First-principles data

CrRh3Ir12 in P4/mmm by r2SCAN → mean atomic volume 14.0 Å^3/atom